| compound | symmetry | method | remark | result |
|---|---|---|---|---|
| Ir<sub>2</sub>RhP<sub>3</sub>I<sub>5</sub>Cl | Cm | r2SCAN+D3(BJ) | - | calculated band gap E<sub>g</sub> 0.23 eV |
| Ca<sub>4</sub>AsPF<sub>2</sub> | Pmm2 | r²SCAN | doubtful | ε(0) 13.2 |